Q: What does DFT-r2SCAN give for V$_{3}$Mn$_{3}$Si$_{2}$ (R32)?
A: The ρλ product along the least favorable axis is 14.7 ×10⁻¹⁶ Ω m² and the spin polarization of the current is -11 %.